First-principles data

H-covered Si(110), reaction H* + H* → H2(g) (recombinative desorption) at two top atoms that face each other across a trough (Si-H and Ge-H), 1.25 nm² cell by RPBE//r²SCAN+rVV10 (remark: r2SCAN+rVV10 missed its lab check on barriers) -> E_a 1.99 eV, activation energy of the reverse reaction starting from the adsorbed products 0.25 eV